Relaxed structures from a DFT study of the etch step (*Ge)2SiCl2 + Cl(g) → (*Ge)SiCl3 + *Ge• (Cl• breaking the Si-Ge back bond, from the Si side; once the site has reacted with 1 Cl2) on Si0.5Ge0.5(100)-(2×1), with one Cl on each dimer atom

They can include metastable forms and reference structures, such as a clean host or a free molecule. Learned potentials proposed many of the starting structures, and made any amorphous part.

A slab (Cl10Ge28H16Si28), relaxed in r2SCAN+rVV10 with the first 32 atoms held:
82
Lattice="11.0667 0 0 0 11.0667 0 0 0 25" pbc="T T F"
H 3.596 0.844 6.008
H 9.13 0.837 6.005
H 4.705 1.918 6.013
H 10.255 1.961 6.027
H 0.814 3.578 6.035
H 6.37 3.603 6.013
H 1.926 4.693 6.019
H 7.489 4.716 6.039
H 9.122 6.337 6.039
H 3.593 6.367 6
H 4.722 7.495 6.027
H 10.248 7.492 6.04
H 0.82 9.111 6.042
H 6.348 9.117 6.04
H 1.931 10.231 6.012
H 7.464 10.232 6.009
Ge 2.767 0 6.954
Ge 8.3 0 6.954
Si 0 2.767 6.954
Ge 5.533 2.767 6.954
Ge 2.767 5.533 6.954
Si 8.3 5.533 6.954
Si 0 8.3 6.954
Si 5.533 8.3 6.954
Si 1.383 1.383 8.337
Ge 6.917 1.383 8.337
Si 4.15 4.15 8.337
Ge 9.683 4.15 8.337
Si 1.383 6.917 8.337
Si 6.917 6.917 8.337
Ge 4.15 9.683 8.337
Ge 9.683 9.683 8.337
Ge 0.018 0.016 9.742
Si 2.726 2.807 9.665
Si 0.053 5.52 9.697
Ge 5.534 5.537 9.742
Si 8.255 8.291 9.68
Si 5.545 11.045 9.706
Ge 8.313 2.773 9.759
Ge 2.758 8.277 9.756
Ge 4.112 1.379 10.976
Ge 9.659 6.895 10.993
Si 9.716 1.411 11.111
Si 1.387 4.151 11.117
Si 6.941 4.173 11.1
Ge 6.884 9.638 11.147
Si 1.399 9.687 11.095
Ge 4.158 6.921 11.263
Ge 5.48 2.806 12.372
Si 8.365 5.496 12.419
Ge 10.977 8.355 12.403
Si 2.819 11.023 12.383
Ge 8.283 0.085 12.48
Si 0.073 2.7 12.456
Ge 2.659 5.546 12.669
Si 5.587 8.269 12.698
Si 1.495 1.326 13.761
Ge 9.697 4.025 13.815
Si 9.752 9.867 13.794
Ge 6.758 1.377 13.865
Si 7.1 6.794 13.912
Si 4.097 9.712 13.909
Ge 4.216 4.16 13.981
Ge 1.117 7.001 14.014
Si 0.478 10.74 15.049
Si 4.974 0.446 15.14
Ge 3.291 2.196 15.105
Ge 7.756 3.187 15.097
Ge 2.165 8.918 15.139
Si 6.118 5.042 15.168
Ge 8.531 8.365 15.153
Si 10.845 5.449 15.326
Cl 1.315 4.783 16.479
Cl 6.966 9.022 16.463
Cl 10.195 8.342 16.65
Cl 9.28 5.514 16.708
Cl 11.039 0.48 16.86
Cl 8.134 2.446 17.094
Cl 5.64 5.512 17.103
Cl 5.273 0.289 17.157
Cl 2.892 2.357 17.231
Cl 2.709 8.507 17.193

A slab (Cl10Ge28H16Si28), relaxed in r2SCAN+rVV10 with the first 32 atoms held:
82
Lattice="11.0667 0 0 0 11.0667 0 0 0 25" pbc="T T F"
H 3.596 0.844 6.008
H 9.13 0.837 6.005
H 4.705 1.918 6.013
H 10.255 1.961 6.027
H 0.814 3.578 6.035
H 6.37 3.603 6.013
H 1.926 4.693 6.019
H 7.489 4.716 6.039
H 9.122 6.337 6.039
H 3.593 6.367 6
H 4.722 7.495 6.027
H 10.248 7.492 6.04
H 0.82 9.111 6.042
H 6.348 9.117 6.04
H 1.931 10.231 6.012
H 7.464 10.232 6.009
Ge 2.767 0 6.954
Ge 8.3 0 6.954
Si 0 2.767 6.954
Ge 5.533 2.767 6.954
Ge 2.767 5.533 6.954
Si 8.3 5.533 6.954
Si 0 8.3 6.954
Si 5.533 8.3 6.954
Si 1.383 1.383 8.337
Ge 6.917 1.383 8.337
Si 4.15 4.15 8.337
Ge 9.683 4.15 8.337
Si 1.383 6.917 8.337
Si 6.917 6.917 8.337
Ge 4.15 9.683 8.337
Ge 9.683 9.683 8.337
Si 2.722 2.803 9.664
Si 0.038 5.509 9.699
Ge 5.567 5.514 9.703
Ge 2.725 8.299 9.716
Si 8.265 8.305 9.679
Si 5.548 11.048 9.706
Ge 11.065 0.051 9.779
Ge 8.334 2.741 9.802
Ge 4.115 1.383 10.975
Ge 9.653 6.897 10.993
Si 1.341 4.105 11.114
Si 6.95 4.166 11.104
Ge 4.16 6.922 11.104
Si 1.391 9.701 11.089
Ge 6.927 9.68 11.149
Si 9.716 1.406 11.267
Si 2.747 0.034 12.38
Ge 5.57 2.717 12.375
Si 8.25 5.612 12.425
Ge 0.024 8.247 12.396
Ge 2.803 5.446 12.469
Si 5.457 8.345 12.515
Si 11.057 2.826 12.637
Ge 8.378 11.009 12.677
Ge 1.502 6.936 13.834
Si 6.742 6.86 13.775
Si 4.146 9.838 13.795
Si 1.382 1.292 13.865
Ge 4.187 4.033 13.873
Ge 6.897 1.419 13.983
Ge 9.638 4.398 13.966
Si 9.828 9.505 13.953
Si 5.029 0.485 15.138
Ge 3.258 2.147 15.109
Si 5.908 5.077 15.11
Ge 2.378 8.88 15.05
Si 0.531 10.532 15.122
Ge 7.733 3.4 15.171
Ge 8.248 8.078 15.153
Si 0.088 5.787 15.323
Cl 0.815 4.275 16.465
Cl 7.608 9.605 16.512
Cl 8.285 6.381 16.622
Cl 0.016 7.36 16.708
Cl 5.12 5.506 16.95
Cl 3.135 8.442 17.029
Cl 0.091 11.058 17.052
Cl 5.202 0.176 17.152
Cl 3.005 2.438 17.245
Cl 8.184 2.886 17.223

A slab (Cl10Ge28H16Si28), relaxed in r2SCAN+rVV10 with the first 32 atoms held:
82
Lattice="11.0667 0 0 0 11.0667 0 0 0 27.5" pbc="T T F"
H 3.596 0.844 6.008
H 9.13 0.837 6.005
H 4.705 1.918 6.013
H 10.255 1.961 6.027
H 0.814 3.578 6.035
H 6.37 3.603 6.013
H 1.926 4.693 6.019
H 7.489 4.716 6.039
H 9.122 6.337 6.039
H 3.593 6.367 6
H 4.722 7.495 6.027
H 10.248 7.492 6.04
H 0.82 9.111 6.042
H 6.348 9.117 6.04
H 1.931 10.231 6.012
H 7.464 10.232 6.009
Ge 2.767 0 6.954
Ge 8.3 0 6.954
Si 0 2.767 6.954
Ge 5.533 2.767 6.954
Ge 2.767 5.533 6.954
Si 8.3 5.533 6.954
Si 0 8.3 6.954
Si 5.533 8.3 6.954
Si 1.383 1.383 8.337
Ge 6.917 1.383 8.337
Si 4.15 4.15 8.337
Ge 9.683 4.15 8.337
Si 1.383 6.917 8.337
Si 6.917 6.917 8.337
Ge 4.15 9.683 8.337
Ge 9.683 9.683 8.337
Ge 0.019 0.016 9.742
Si 2.726 2.807 9.665
Si 0.053 5.52 9.697
Ge 5.533 5.537 9.741
Si 8.255 8.292 9.681
Si 5.545 11.045 9.706
Ge 8.313 2.773 9.759
Ge 2.758 8.276 9.756
Ge 4.112 1.379 10.976
Ge 9.66 6.895 10.993
Si 9.717 1.412 11.111
Si 1.386 4.15 11.117
Si 6.94 4.172 11.097
Ge 6.884 9.638 11.147
Si 1.399 9.687 11.096
Ge 4.159 6.92 11.263
Ge 5.48 2.806 12.371
Si 8.361 5.497 12.416
Ge 10.977 8.353 12.405
Si 2.819 11.024 12.384
Ge 8.285 0.085 12.48
Si 0.073 2.701 12.457
Ge 2.659 5.546 12.669
Si 5.586 8.269 12.698
Si 1.497 1.329 13.763
Ge 9.692 4.027 13.811
Si 9.754 9.869 13.793
Ge 6.759 1.377 13.863
Si 7.1 6.797 13.912
Si 4.098 9.712 13.909
Ge 4.217 4.161 13.979
Ge 1.118 6.999 14.017
Si 0.48 10.741 15.049
Si 4.978 0.444 15.14
Ge 3.296 2.196 15.106
Ge 7.754 3.188 15.098
Ge 2.165 8.918 15.139
Si 6.117 5.045 15.166
Ge 8.533 8.367 15.154
Si 10.839 5.447 15.323
Cl 1.3 4.751 16.469
Cl 6.971 9.002 16.476
Cl 10.203 8.346 16.647
Cl 9.275 5.52 16.705
Cl 11.044 0.485 16.859
Cl 8.134 2.452 17.096
Cl 5.637 5.51 17.102
Cl 5.283 0.283 17.155
Cl 2.91 2.356 17.235
Cl 2.709 8.504 17.192

A slab (Cl11Ge28H16Si28, net moment 1 μB), relaxed in r2SCAN+rVV10 with the first 32 atoms held:
83
Lattice="11.0667 0 0 0 11.0667 0 0 0 27.5" pbc="T T F"
H 3.596 0.844 6.008
H 9.13 0.837 6.005
H 4.705 1.918 6.013
H 10.255 1.961 6.027
H 0.814 3.578 6.035
H 6.37 3.603 6.013
H 1.926 4.693 6.019
H 7.489 4.716 6.039
H 9.122 6.337 6.039
H 3.593 6.367 6
H 4.722 7.495 6.027
H 10.248 7.492 6.04
H 0.82 9.111 6.042
H 6.348 9.117 6.04
H 1.931 10.231 6.012
H 7.464 10.232 6.009
Ge 2.767 0 6.954
Ge 8.3 0 6.954
Si 0 2.767 6.954
Ge 5.533 2.767 6.954
Ge 2.767 5.533 6.954
Si 8.3 5.533 6.954
Si 0 8.3 6.954
Si 5.533 8.3 6.954
Si 1.383 1.383 8.337
Ge 6.917 1.383 8.337
Si 4.15 4.15 8.337
Ge 9.683 4.15 8.337
Si 1.383 6.917 8.337
Si 6.917 6.917 8.337
Ge 4.15 9.683 8.337
Ge 9.683 9.683 8.337
Si 2.726 2.822 9.664
Si 0.063 5.512 9.703
Ge 5.525 5.538 9.717
Ge 2.724 8.288 9.732
Si 8.272 8.302 9.678
Si 5.543 11.059 9.707
Ge 0.022 0.001 9.773
Ge 8.325 2.749 9.773
Ge 4.111 1.406 10.977
Ge 9.683 6.903 10.988
Si 1.399 4.15 11.14
Si 6.93 4.172 11.059
Si 1.395 9.649 11.147
Ge 6.904 9.661 11.13
Si 9.724 1.393 11.17
Ge 4.102 6.915 11.184
Si 8.292 5.563 12.345
Si 2.783 0.014 12.377
Ge 5.526 2.8 12.377
Si 0.053 2.751 12.499
Ge 11.047 8.223 12.512
Si 5.463 8.326 12.543
Ge 8.347 0.003 12.563
Ge 2.74 5.512 12.684
Ge 9.701 4.228 13.748
Si 6.853 6.845 13.708
Si 1.433 1.326 13.806
Si 4.163 9.839 13.833
Ge 6.87 1.431 13.873
Si 9.791 9.687 13.889
Ge 4.253 4.117 14.016
Ge 1.342 6.939 14.158
Ge 7.858 3.313 15.048
Ge 8.312 8.183 15
Si 5.07 0.526 15.127
Ge 3.274 2.164 15.107
Si 6.162 5.077 15.121
Ge 2.333 9.015 15.103
Si 0.493 10.658 15.093
Cl 9.231 6.464 15.994
Si 1.056 5.96 16.361
Cl 0.187 4.125 16.574
Cl 7.323 9.142 16.633
Cl 3.047 5.646 16.7
Cl 10.989 0.082 16.996
Cl 5.493 0.471 17.126
Cl 8.286 2.753 17.093
Cl 6.074 5.613 17.098
Cl 3.121 9.042 17.126
Cl 2.794 2.306 17.21
Cl 0.506 7.165 17.91

A slab (Cl11Ge28H16Si28, net moment 1 μB), relaxed in r2SCAN+rVV10 with the first 32 atoms held:
83
Lattice="11.0667 0 0 0 11.0667 0 0 0 27.5" pbc="T T F"
H 3.596 0.844 6.008
H 9.13 0.837 6.005
H 4.705 1.918 6.013
H 10.255 1.961 6.027
H 0.814 3.578 6.035
H 6.37 3.603 6.013
H 1.926 4.693 6.019
H 7.489 4.716 6.039
H 9.122 6.337 6.039
H 3.593 6.367 6
H 4.722 7.495 6.027
H 10.248 7.492 6.04
H 0.82 9.111 6.042
H 6.348 9.117 6.04
H 1.931 10.231 6.012
H 7.464 10.232 6.009
Ge 2.767 0 6.954
Ge 8.3 0 6.954
Si 0 2.767 6.954
Ge 5.533 2.767 6.954
Ge 2.767 5.533 6.954
Si 8.3 5.533 6.954
Si 0 8.3 6.954
Si 5.533 8.3 6.954
Si 1.383 1.383 8.337
Ge 6.917 1.383 8.337
Si 4.15 4.15 8.337
Ge 9.683 4.15 8.337
Si 1.383 6.917 8.337
Si 6.917 6.917 8.337
Ge 4.15 9.683 8.337
Ge 9.683 9.683 8.337
Si 2.718 2.809 9.67
Si 0.054 5.508 9.694
Ge 5.561 5.523 9.739
Ge 2.754 8.278 9.728
Si 8.253 8.296 9.681
Si 5.537 11.054 9.708
Ge 0.005 0.038 9.756
Ge 8.319 2.761 9.772
Ge 4.109 1.393 10.988
Ge 9.655 6.881 10.977
Si 1.371 4.138 11.13
Si 6.969 4.164 11.124
Si 1.402 9.687 11.061
Ge 6.891 9.663 11.144
Si 9.708 1.423 11.174
Ge 4.151 6.912 11.196
Ge 5.505 2.793 12.393
Ge 11.034 8.299 12.35
Si 2.777 11.039 12.37
Si 0.018 2.762 12.543
Si 8.389 5.508 12.453
Ge 8.295 0.057 12.552
Ge 2.704 5.534 12.61
Si 5.519 8.299 12.614
Si 1.425 1.302 13.772
Si 6.944 6.789 13.799
Si 9.803 9.743 13.764
Ge 6.803 1.423 13.93
Si 4.111 9.771 13.868
Ge 4.188 4.131 13.971
Ge 9.778 4.201 14.012
Ge 1.204 6.956 13.959
Ge 8.426 8.248 14.973
Ge 3.224 2.174 15.084
Ge 2.205 8.908 15.062
Si 0.463 10.651 15.06
Si 4.97 0.482 15.153
Ge 7.765 3.284 15.167
Si 6.056 5.074 15.153
Si 0.17 5.449 15.6
Cl 2.19 5.36 16.256
Cl 9.821 7.189 16.442
Cl 7.317 9.28 16.481
Cl 10.872 0.036 16.94
Cl 2.569 2.293 17.137
Cl 5.664 5.7 17.062
Cl 2.829 8.64 17.145
Cl 5.156 0.225 17.173
Cl 7.843 2.573 17.208
Cl 10.573 4.346 17.246
Cl 1.06 7.555 18.892

A slab (Cl11Ge28H16Si28, net moment 1 μB), relaxed in r2SCAN+rVV10 with the first 32 atoms held:
83
Lattice="11.0667 0 0 0 11.0667 0 0 0 27.5" pbc="T T F"
H 3.596 0.844 6.008
H 9.13 0.837 6.005
H 4.705 1.918 6.013
H 10.255 1.961 6.027
H 0.814 3.578 6.035
H 6.37 3.603 6.013
H 1.926 4.693 6.019
H 7.489 4.716 6.039
H 9.122 6.337 6.039
H 3.593 6.367 6
H 4.722 7.495 6.027
H 10.248 7.492 6.04
H 0.82 9.111 6.042
H 6.348 9.117 6.04
H 1.931 10.231 6.012
H 7.464 10.232 6.009
Ge 2.767 0 6.954
Ge 8.3 0 6.954
Si 0 2.767 6.954
Ge 5.533 2.767 6.954
Ge 2.767 5.533 6.954
Si 8.3 5.533 6.954
Si 0 8.3 6.954
Si 5.533 8.3 6.954
Si 1.383 1.383 8.337
Ge 6.917 1.383 8.337
Si 4.15 4.15 8.337
Ge 9.683 4.15 8.337
Si 1.383 6.917 8.337
Si 6.917 6.917 8.337
Ge 4.15 9.683 8.337
Ge 9.683 9.683 8.337
Ge 0.021 0.013 9.743
Si 2.726 2.808 9.664
Si 0.052 5.522 9.698
Ge 5.53 5.538 9.737
Si 8.256 8.293 9.679
Si 5.546 11.045 9.705
Ge 8.317 2.768 9.761
Ge 2.753 8.279 9.758
Ge 4.113 1.38 10.974
Ge 9.662 6.902 10.994
Si 9.722 1.404 11.117
Si 1.385 4.15 11.116
Si 6.939 4.173 11.087
Ge 6.887 9.638 11.147
Si 1.396 9.688 11.107
Ge 4.152 6.918 11.258
Ge 5.485 2.807 12.363
Si 8.354 5.502 12.401
Ge 10.978 8.351 12.424
Si 2.821 11.031 12.387
Ge 8.29 0.076 12.492
Si 0.075 2.701 12.457
Ge 2.658 5.544 12.67
Si 5.577 8.272 12.685
Si 1.503 1.336 13.771
Ge 9.681 4.033 13.787
Si 9.763 9.867 13.828
Ge 6.764 1.382 13.858
Si 7.078 6.793 13.891
Si 4.102 9.716 13.906
Ge 4.22 4.157 13.971
Ge 1.129 6.997 14.03
Si 4.989 0.446 15.135
Ge 3.309 2.201 15.112
Ge 7.759 3.195 15.089
Ge 2.181 8.919 15.147
Si 0.501 10.75 15.069
Si 6.112 5.042 15.163
Ge 8.489 8.352 15.156
Si 10.82 5.443 15.302
Cl 1.215 4.665 16.472
Cl 6.95 8.921 16.525
Cl 9.225 5.616 16.633
Cl 10.208 8.431 16.659
Cl 0.055 0.504 16.885
Cl 5.339 0.292 17.14
Cl 8.201 2.482 17.079
Cl 5.634 5.501 17.096
Cl 2.986 2.403 17.245
Cl 2.733 8.508 17.19
Cl 10.51 7.71 19.199

A slab (Cl11Ge28H16Si28, net moment 1 μB), relaxed in r2SCAN+rVV10 with the first 32 atoms held:
83
Lattice="11.0667 0 0 0 11.0667 0 0 0 27.5" pbc="T T F"
H 3.596 0.844 6.008
H 9.13 0.837 6.005
H 4.705 1.918 6.013
H 10.255 1.961 6.027
H 0.814 3.578 6.035
H 6.37 3.603 6.013
H 1.926 4.693 6.019
H 7.489 4.716 6.039
H 9.122 6.337 6.039
H 3.593 6.367 6
H 4.722 7.495 6.027
H 10.248 7.492 6.04
H 0.82 9.111 6.042
H 6.348 9.117 6.04
H 1.931 10.231 6.012
H 7.464 10.232 6.009
Ge 2.767 0 6.954
Ge 8.3 0 6.954
Si 0 2.767 6.954
Ge 5.533 2.767 6.954
Ge 2.767 5.533 6.954
Si 8.3 5.533 6.954
Si 0 8.3 6.954
Si 5.533 8.3 6.954
Si 1.383 1.383 8.337
Ge 6.917 1.383 8.337
Si 4.15 4.15 8.337
Ge 9.683 4.15 8.337
Si 1.383 6.917 8.337
Si 6.917 6.917 8.337
Ge 4.15 9.683 8.337
Ge 9.683 9.683 8.337
Si 2.718 2.809 9.67
Si 0.053 5.509 9.694
Ge 5.561 5.523 9.739
Ge 2.753 8.278 9.728
Si 8.253 8.296 9.681
Si 5.537 11.054 9.708
Ge 0.006 0.038 9.756
Ge 8.319 2.761 9.771
Ge 4.109 1.392 10.989
Ge 9.655 6.88 10.977
Si 1.371 4.138 11.13
Si 6.969 4.164 11.123
Si 1.402 9.687 11.061
Ge 6.89 9.662 11.144
Si 9.708 1.423 11.174
Ge 4.151 6.912 11.196
Ge 5.505 2.793 12.393
Ge 11.033 8.3 12.351
Si 2.776 11.038 12.371
Si 0.018 2.763 12.543
Si 8.389 5.508 12.453
Ge 8.295 0.057 12.55
Ge 2.704 5.534 12.61
Si 5.518 8.299 12.615
Si 1.424 1.301 13.772
Si 6.943 6.788 13.799
Si 9.802 9.745 13.764
Ge 6.803 1.423 13.929
Si 4.111 9.771 13.871
Ge 4.188 4.131 13.971
Ge 9.779 4.202 14.013
Ge 1.205 6.958 13.959
Ge 8.425 8.249 14.971
Ge 3.223 2.174 15.084
Ge 2.204 8.909 15.067
Si 0.462 10.652 15.061
Si 4.969 0.483 15.153
Ge 7.766 3.283 15.167
Si 6.057 5.072 15.153
Si 0.169 5.453 15.6
Cl 2.19 5.355 16.252
Cl 9.827 7.205 16.44
Cl 7.306 9.281 16.473
Cl 10.867 0.041 16.938
Cl 2.564 2.294 17.138
Cl 5.668 5.692 17.065
Cl 2.834 8.643 17.145
Cl 5.155 0.231 17.174
Cl 7.848 2.571 17.207
Cl 10.566 4.358 17.248
Cl 1.043 7.507 18.885

A slab (Cl11Ge28H16Si28, net moment 1 μB), relaxed in r2SCAN+rVV10 with the first 32 atoms held:
83
Lattice="11.0667 0 0 0 11.0667 0 0 0 27.5" pbc="T T F"
H 3.596 0.844 6.008
H 9.13 0.837 6.006
H 4.704 1.918 6.013
H 10.255 1.961 6.027
H 0.814 3.578 6.035
H 6.37 3.603 6.013
H 1.926 4.693 6.019
H 7.489 4.716 6.039
H 9.122 6.337 6.039
H 3.593 6.368 6
H 4.722 7.494 6.027
H 10.248 7.492 6.04
H 0.82 9.111 6.042
H 6.348 9.117 6.04
H 1.931 10.231 6.012
H 7.464 10.232 6.009
Ge 2.767 0 6.954
Ge 8.3 0 6.954
Si 0 2.767 6.954
Ge 5.533 2.767 6.954
Ge 2.767 5.533 6.954
Si 8.3 5.533 6.954
Si 0 8.3 6.954
Si 5.533 8.3 6.954
Si 1.383 1.383 8.337
Ge 6.917 1.383 8.337
Si 4.15 4.15 8.337
Ge 9.683 4.15 8.337
Si 1.383 6.917 8.337
Si 6.917 6.917 8.337
Ge 4.15 9.683 8.337
Ge 9.683 9.683 8.337
Si 2.707 2.802 9.661
Si 0.048 5.498 9.704
Ge 5.579 5.514 9.732
Ge 2.746 8.289 9.733
Si 8.258 8.287 9.676
Si 5.535 11.05 9.708
Ge 11.065 0.055 9.757
Ge 8.327 2.773 9.776
Ge 4.082 1.379 10.977
Ge 9.65 6.875 10.988
Si 1.344 4.09 11.138
Si 6.985 4.169 11.145
Si 1.388 9.708 11.065
Ge 6.908 9.66 11.13
Si 9.724 1.459 11.189
Ge 4.174 6.915 11.165
Ge 11.02 8.312 12.342
Ge 5.501 2.765 12.356
Si 2.746 11.062 12.397
Ge 8.316 0.072 12.514
Ge 2.733 5.478 12.523
Si 8.368 5.549 12.507
Si 5.536 8.296 12.59
Si 0.019 2.748 12.652
Ge 1.244 6.884 13.813
Si 4.091 9.725 13.807
Si 9.775 9.762 13.76
Si 1.419 1.264 13.919
Ge 6.755 1.352 13.885
Ge 4.184 4.106 13.911
Si 6.927 6.828 13.853
Ge 9.676 4.183 14.079
Ge 8.432 8.29 15.014
Ge 2.261 8.75 14.991
Si 4.946 0.392 15.124
Ge 3.3 2.181 15.114
Ge 7.611 3.226 15.13
Si 5.99 5.078 15.135
Si 0.522 10.472 15.086
Cl 10.163 7.383 16.011
Si 10.652 4.475 16.286
Cl 1.435 5.306 16.549
Cl 10.92 2.469 16.588
Cl 7.447 9.201 16.675
Cl 5.542 5.654 17.045
Cl 2.844 8.298 17.027
Cl 0.051 10.559 17.082
Cl 5.043 11.042 17.119
Cl 7.557 2.425 17.151
Cl 3.115 2.602 17.227
Cl 9.454 5.002 17.849
